Ca<sub>2</sub>SnSe<sub>3</sub> in P-3m1 | r²SCAN | hole effective mass (harmonic mean over directions) 0.384 m_0